Computed values

| formula | space group | case | method | remark | result |
|---|---|---|---|---|---|
| Si2H6(ads) → 2 SiH3(ads) on Mo(321) with 10.8 preadsorbed F atoms per nm² | - | lateral cell area: 1.11 nm² | harmonic transition-state theory on rev-vdW-DF2 | this method missed its lab check on clean surfaces' barriers; the layer rearranges into a higher form than its reference, and a lower one may exist; the barrier may be too low, as DFT didn't follow the whole path | log10 of the backward rate constant in s⁻¹ (300 °C, per site at unit coverages) 2.9; log10 of the reaction probability per collision from the gas (300 °C, if the layer doesn't block it) -0.8 |
| Si₂Ge≡Ge• centre near the SiO2/relaxed Si0.5Ge0.5(001) interface | - | 0.9 Å into the Si0.5Ge0.5 from interface 1, total charge 0, reaction: Ge-H + HF → Ge-F + H2 | r2SCAN+rVV10 + transition-state theory with a kT/h prefactor | one path at one site in one model; not checked against measurements | log10 of the zero-point-corrected forward rate per second (at 125 °C) -7.9; log10 of the zero-point-corrected forward rate per second (at 400 °C) 0.8; log10 of the zero-point-corrected reverse rate per second (at 125 °C) 2.3; log10 of the zero-point-corrected reverse rate per second (at 400 °C) 6.9 |
| c-silicon | - | S-Au pair (S_Si–Au_Si), charge +1, spin 1, about C3v symmetry, nucleus: Si with 4 Si at 2.33 to 2.36 Å, 3.81 Å from the atom with the most spin, mean of 3 alike | r2SCAN on HSE06 geometries | the ground state is unsure | net spin on the atom (in its Voronoi cell) 0.005 electrons |
| ordered Hf0.5Zr0.5O2 | Pc | H-Y pair (H_i–Y_Zr), polar orthorhombic phase, alternating Hf/Zr (001) layers, charge state -1, S = 1/2, approximately C1 symmetry | HSE | this charge is never the stable one | net spin on all the H atoms 0.21 electrons; net spin on all the Hf atoms 0.08 electrons; net spin on all the O atoms 0.26 electrons; net spin on all the Y atoms 0.00 electrons; net spin on all the Zr atoms 0.45 electrons |
| amorphous phase of In-Ga-Zn-O with 2:1:1 cation stoichiometry | - | O atom (bonded to 3 In and 1 Zn; 3.01 Å from the defect) at interstitial H (charge -1; as H on metal; nearest metals In at 1.8 Å, In at 1.9 Å, Zn at 2.7 Å, Zn at 3.0 Å and In at 3.2 Å) | LAK on r2SCAN geometries | such values missed their lab check; a learned potential made the glass; usually not the lowest form at this charge | quadrupole coupling C_Q of ¹⁷O -2.45 MHz |
| rutile titania | - | Ni-for-Ti substitution (Ni_Ti), charge -2, spin 1, about D2h symmetry, nucleus: O with 2 Ti at 1.86 to 1.87 Å and 1 Ni at 2.05 Å, 2.05 Å from the atom with the most spin, mean of 4 alike | r2SCAN on HSE06 geometries | - | quadrupole coupling eQVzz/h of ¹⁷O 1.50 MHz; net spin on the atom (in its Voronoi cell) 0.044 electrons |
| bilayer of HfSSe (Se-Hf-S from the bottom) on HfSSe (S-Hf-Se from the bottom) in AbC AbC stacking | - | stacking listed bottom to top, anions in uppercase | optB86b-vdW | not checked against measurements | interlayer shear mode of rigid layers 16.7 cm-1; interlayer breathing mode of rigid layers 29.7 cm-1 |
| a-Ga2O3 | - | O atom (bonded to 3 Ga; 3.05 Å from the defect) at an O vacancy (charge 0; the missing O was bonded to 3 Ga; nearest metals Ga at 1.4 Å, Ga at 1.5 Å, Ga at 2.8 Å, Ga at 3.2 Å and Ga at 3.3 Å) | r²SCAN | not checked against measurements; a learned potential made the glass; with the core hole its sign may differ | initial-state O 1s binding-energy shift (relative to its element's mean in the defect-free film) -0.50 eV; initial-state O 1s binding-energy shift (relative to the same atom without the defect) -0.30 eV |